Crystal  Symmetry  Method  Hole conductivity effective mass (directional harmonic mean) [m_e]  Energy relative to the P$\bar{3}$1m ordering with 67% unlike pairs [meV atom⁻¹]
trigonal Ca$_2$Cl$_6$Pb  P$\bar{3}$1c, No. 163  r2SCAN+D3(BJ)  4.019  -0.899